Within PBEsol+D3(BJ), substitutional I on the Br site (I<sub>Br</sub>) in a sheet of AuBr (on 1 of 18 sublattice sites) (remark: doubtful) is found to have a valence band maximum below the vacuum level of 5.24 eV.
Within GGA-PBE, ordered ScAl<sub>0.5</sub>Ga<sub>0.5</sub>O<sub>3</sub> (Cm) (remark: doubtful) is found to have a hole eff. mass (directional harmonic avg.) of 2.323 m0.
Within DFT-LDA, MnNiP (P-62m) (remark: doubtful: the average over energy may be far from the value at the Fermi level itself, and can even change the other way) is found to have a spin polarization P close to the Fermi level of -43.27 %.
the ordered ZnS<sub>0.5</sub>Se<sub>0.5</sub> (11-20) surface (P3m1) (3.9 Å thick layer) was studied in PBE+D3(BJ) (remark: doubtful: it includes the strain energy of another functional's geometry), where its surface energy equals 0.53 J/m².
Within optB88-vdW, Li<sub>2</sub>HfN<sub>2</sub> (P-3m1) is found to have a calculated band gap E<sub>g</sub> of 1.91 eV.
Within GGA-PBE, a slab model of the (001) surface of InI (≈12 Å thick, In → Tl substitution at the outermost In sites) is found to have a conduction band minimum below the vacuum level of 3.43 eV.
Within GGA-PBE, MnFe<sub>2</sub>Co (Imma) (remark: doubtful: it includes the strain energy of another functional's geometry) is found to have a formation energy per atom of 0.03 eV/atom.
Within r2SCAN meta-GGA, substitutional Cd on the Al site (Cd<sub>Al</sub>) in Ta<sub>3</sub>AlC<sub>2</sub> MAX phase (16.7% Cd substitution) (remark: doubtful) is found to have an electronic DOS in a window of about ±0.4 eV centered on the Fermi energy of 0.217 states/eV per atom.
the In<sub>2</sub>GaPAs<sub>2</sub> (11-20) surface (P3m1) (6.3 Å thick layer) was studied in r2SCAN meta-GGA, where its conduction band minimum below the vacuum level equals 4.50 eV.
ordered BeSe<sub>0.5</sub>S<sub>0.5</sub> (P-4m2) was studied in GGA-PBEsol (remark: doubtful: it includes the strain energy of another functional's geometry), where its mixing energy relative to BeSe and BeS in the F-43m structure equals 14.62 meV atom⁻¹.
As measured, Ta2O5 (phase not stated) has an electron affinity of 3.3 eV. the Ta<sub>2</sub>O<sub>5</sub> (110) surface (Cmmm) (11.1 Å thick layer) was studied in GGA-PBEsol, where its conduction band minimum below the vacuum level equals 4.21 eV.
Within LAK, LaSi (Cmcm) is found to have an electronic DOS in a window of about ±0.4 eV centered on the Fermi energy of 0.638 states/eV per atom.